{"compound": "Ta3WO6", "space_group": "R3", "method": "vdW-DF-cx", "remark": "doubtful: the cells may differ in a second way, such as a distortion that only some of them made, so their differences needn't come from the stated change", "density of states within about 0.4 eV of the Fermi energy [states/eV per atom]": 0.529}